{"formula": "Al2 Au1 Zr1", "sg": "Cmcm", "xc": "LDA", "remark": "doubtful: it includes the strain energy of another functional's geometry", "formation energy [eV/atom]": -0.58}
{"formula": "Mo1 Ru2 Ti3", "sg": "P4/mmm", "xc": "HSE06", "remark": "doubtful: it includes the strain energy of another functional's geometry", "formation energy [eV/atom]": -0.66}
{"formula": "ordered Hf0.5Ti0.5WAs2", "sg": "Cm", "xc": "r2SCAN", "formation energy [eV/atom]": -0.52}
{"formula": "ordered Pb2SnTe1.5Se1.5", "sg": "C2/m", "xc": "HSE06", "formation energy [eV/atom]": -0.45}
{"formula": "Au1 In3 Ti4", "sg": "P4/mmm", "xc": "PBEsol", "formation energy [eV/atom]": -0.27}
{"formula": "Al4 Pt1 Ru1", "sg": "R-3m", "xc": "PET-OMAD-S (machine-learned potential)", "formation energy [eV/atom]": -0.54}
{"formula": "Po6Bi4As2Se3", "sg": "C2/m", "xc": "rev-vdW-DF2", "formation energy [eV/atom]": -0.15}
{"formula": "PdSnS", "sg": "P213", "xc": "HSE06", "formation energy [eV/atom]": -0.57}
{"formula": "BaSnO3", "sg": "Pnma", "xc": "SevenNet-0+D3(BJ) (machine-learned potential)", "formation energy [eV/atom]": -2.23}
{"formula": "Ge3 Te4", "sg": "R-3m", "case": "free-standing 2D crystal, 1 ML", "xc": "rVV10", "formation energy [eV/atom]": 0.01}
{"formula": "Y2RuF2", "sg": "I4/mmm", "xc": "r2SCAN", "formation energy [eV/atom]": -2.51}
{"formula": "Li2 Pb2 S3", "sg": "C2/m", "xc": "LDA", "remark": "doubtful: it relaxed to a cell whose proportions differ from the given one's by over 8%", "formation energy [eV/atom]": -0.99}
{"formula": "Br6 Sn1 Zr1", "sg": "C2/m", "case": "free-standing 2D crystal, 1 ML", "xc": "rVV10", "formation energy [eV/atom]": -1.35}
{"formula": "ordered Rb2S0.5Se0.5", "sg": "P4/mmm", "xc": "r2SCAN+D3(BJ)", "formation energy [eV/atom]": -1.28}
{"formula": "PtCoNi2Ge4", "sg": "Pm", "xc": "PET-OMat-S (machine-learned potential)", "formation energy [eV/atom]": -0.32}
{"formula": "Fe1 Ge1 Sc2 Si1", "sg": "C2/m", "xc": "PBEsol", "formation energy [eV/atom]": -0.85}
{"formula": "Ga2 Mn1 Rh1 Ru2", "sg": "C2/m", "xc": "HSE06", "remark": "not the ground state", "formation energy [eV/atom]": -0.55}
{"formula": "YPt2In", "sg": "P21/m", "xc": "r2SCAN+SOC", "remark": "doubtful: it includes the strain energy of another functional's geometry", "formation energy [eV/atom]": -1.00}
{"formula": "Se3 Sn3 Te1", "sg": "P21/m", "xc": "HSE06", "remark": "doubtful: it includes the strain energy of another functional's geometry", "formation energy [eV/atom]": -0.29}
{"formula": "Br4 Co3 Cr1 Te4", "sg": "P1", "xc": "r2SCAN+rVV10", "remark": "doubtful: it includes the strain energy of another functional's geometry", "formation energy [eV/atom]": -0.50}
{"formula": "Al1 Co2 Zr2", "sg": "Immm", "xc": "LDA", "remark": "doubtful: it includes the strain energy of another functional's geometry", "formation energy [eV/atom]": -0.53}
{"formula": "ordered YZn4In0.5Ga0.5", "sg": "Immm", "xc": "PBEsol", "formation energy [eV/atom]": -0.29}
{"formula": "ordered La2TiN2Te1.5S0.5", "sg": "Amm2", "xc": "PBEsol", "formation energy [eV/atom]": -1.68}
{"formula": "Ag1 Au1 B1 In1 Se4", "sg": "I-4", "xc": "PET-OMat-S (machine-learned potential)", "formation energy [eV/atom]": -0.18}